Calculated properties

Q: What does HSE06 on r2SCAN geometries give for an In atom (neighbours O at 2.06, 2.11, 2.12, 2.22 and 2.51 Å; nearest metal Ga at 2.94 Å; 5.33 Å from the defect) at an O vacancy (charge +1; the missing O was bonded to 1 In, 1 Ga and 2 Zn; nearest metals Ga at 1.9 Å, Zn at 2.0 Å, In at 2.5 Å, Zn at 2.6 Å and Zn at 3.3 Å) in amorphous InGaZnO4 (remark: a learned potential made the glass; it may ionize in a larger cell; this form is never the stable one in HSE06)?
A: The local s spin magnetization inside the PAW sphere is 0.005 electrons, the np↑ − np↓ within the atomic PAW sphere is 0.001 electrons and the d-orbital spin population in the atom's PAW sphere is 0.000 electrons.